When ordered Ga0.25Al0.75N in #6 is calculated with GGA-PBEsol, the average volume per atom is 10.7 Å³/atom.